First-principles data

compound & symmetry & case & method & result \\
\hline
orthorhombic IrCuIn$_{4}$ & Fmmm & - & PBEsol & density of states within about 0.4 eV of the Fermi level 0.511 states/eV per atom \\
LaCuO3 & R-3c & - & OFR2 & density of states within about 0.4 eV of the Fermi level 0.261 states/eV per atom \\
MnFeCoPt & P4mm & Ni substituting for Mn (next to 1 Co, 8 Fe and 5 Mn), 8.33% Ni & PBEsol & density of states within about 0.4 eV of the Fermi level 1.206 states/eV per atom; spin polarisation near the Fermi level -3.21 %; net spin moment of the cell 78.69 μB; largest spin moment on one atom 2.958 μB \\
orthorhombic MgPd$_{2}$Au$_{5}$ & Pbam & cadmium at the gold position (Cd$_{Au}$) (site 3 of 3), 1/20 substitution & HSE06 & density of states within about 0.4 eV of the Fermi level 0.211 states/eV per atom \\
Mo3VSe8 & Pmm2 & S substituting for Se (site 2 of 4), 3.12% S & HSE03 & density of states within about 0.4 eV of the Fermi level 0.269 states/eV per atom \\
K3ZrNb2O9 & P-3m1 & neutral Zr interstitial, 30-atom cell & PBEsol & density of states within about 0.4 eV of the Fermi level 0.226 states/eV per atom \\
tetragonal AgCuTl$_{2}$Cl$_{6}$ & I4/mmm & neutral thallium antisite on the chlorine site (Tl$_{Cl}$) (site 2 of 2), 30 atoms per supercell & r²SCAN+SOC & density of states within about 0.4 eV of the Fermi level 0.244 states/eV per atom \\
211 MAX phase Ti$_{2}$AlC & - & chlorine at the carbon position (Cl$_{C}$), 1/8 substitution & LDA & density of states within about 0.4 eV of the Fermi level 0.461 states/eV per atom \\
tetragonal Ir$_{3}$Pt & I4/mmm & copper at the platinum position (Cu$_{Pt}$), 1/8 substitution & PBEsol & density of states within about 0.4 eV of the Fermi level 1.079 states/eV per atom \\
hexagonal Ca$_{3}$Sb$_{2}$P & P6$_{3}$ & - & r²SCAN+D4 & density of states within about 0.4 eV of the Fermi level 0.097 states/eV per atom; energy of mixing from CaP and CaSb in the P-62m structure 49.73 meV/atom \\
Hf2Ti3Si4 & P21/c & Zr substituting for Hf, 1 in 8 & mBEEF & density of states within about 0.4 eV of the Fermi level 0.569 states/eV per atom \\
tetragonal Ag$_{2}$InSnTe$_{4}$ & I$\bar{4}$2m & - & HSE06 & density of states within about 0.4 eV of the Fermi level 0.247 states/eV per atom \\
NbTa8 & I4/mmm & - & HSE06 & density of states within about 0.4 eV of the Fermi level 1.116 states/eV per atom \\
trigonal CoNiCu$_{2}$ & P3m1 & - & PBEsol+SOC & density of states within about 0.4 eV of the Fermi level 0.787 states/eV per atom; largest spin moment on one atom 1.645 μB; largest orbital moment on one atom, in size 0.072 μB \\
tetragonal Hf$_{2}$Pd$_{9}$Sn & P4/mmm & neutral hafnium antisite on the palladium site (Hf$_{Pd}$) (site 4 of 4), 24 atoms per supercell & HSE06 & density of states within about 0.4 eV of the Fermi level 0.249 states/eV per atom \\
tetragonal Ca$_{2}$MgPt$_{4}$Sn$_{3}$ & P$\bar{4}$m2 & - & HSE12s & density of states within about 0.4 eV of the Fermi level 0.420 states/eV per atom \\